Calculated properties

compound & space group & case & functional & remark & result \\
\hline
monoclinic HfO$_{2}$ & P2$_{1}$/c, #14 & Mn$_\text{Hf}$ defect, net spin 5 μB at charge +2 and 4 μB at charge +1 & HSE06 + one-dimensional multiphonon theory & the spin is unsure; the host also self-traps holes; such values missed their lab check badly, and real capture can be far faster & direct nonradiative multiphonon hole capture cross section at T = 300 K, initial charge state +1 6.9e-19 cm²; direct nonradiative multiphonon hole capture cross section at T = 150 K, initial charge state +1 1.1e-20 cm²; direct nonradiative multiphonon hole capture cross section at T = 450 K, initial charge state +1 4.8e-18 cm²; C$_{p}$ (300 K, direct multiphonon capture, defect charge q = +1 before capture) 4.6e-12 cm³/s; activation energy of the hole capture cross section near 300 K for charge state +1 0.14 eV \\
4H-SiC & P63mc & Pd on Si's site, on the hexagonal site of Si, net spin 1 μB at charge +1 and 2 μB at charge 0 & HISS + one-dimensional multiphonon theory with HSE06 coupling & from an extrapolated curve; other routes probably dominate; such values missed their lab check badly, and real capture can be far faster & direct nonradiative multiphonon hole capture cross section at T = 300 K, initial charge state 0 3.9e-18 cm² \\
wurtzite GaN & P63mc & Si on Ga's site next to a vacancy of N, net spin 0 μB at charge +2 and 1 μB at charge +1 & DD-r2SCAN + one-dimensional multiphonon theory with HSE06 coupling & the pair isn't bound at some charges; such values missed their lab check badly, and real capture can be far faster & electron capture cross-section σ$_{n}$ at 300 K via direct multiphonon emission, defect charge q = +2 before capture 3.4e-15 cm² \\
β-Si$_{3}$N$_{4}$ & P6$_{3}$/m, #176 & Sb$_\text{Si}$ defect, net spin 1 μB at charge 0 and 0 μB at charge -1, in a metastable form at charge 0 & r2SCAN + one-dimensional multiphonon theory with HSE06 coupling & it has rearranged away from the named sites; one charge is never the lowest (negative U); from an extrapolated curve; other routes probably dominate; near or past the s-wave limit, so it only shows fast capture; such values missed their lab check badly, and real capture can be far faster & direct nonradiative multiphonon hole capture cross section at T = 300 K, initial charge state -1 4.2e-14 cm² \\